Calculated properties

r²SCAN+rVV10 gives the reaction Si2H6(g) → Si2H5* + H* (dissociative adsorption) at two bonded surface atoms (bare Ge and bare Ge) on H/Si(110) surface, H-covered everywhere but the reaction site (1.25 nm² slab cell) a R(Si-Ge) in the transition-state geometry, new bond of 2.85 Å, a R(H-Ge) in the transition-state geometry, new bond of 1.64 Å, a TS bond length of the Si–H bond that is cleaved of 1.81 Å and a lower bound on ν_imag at the transition state of 210 1/cm.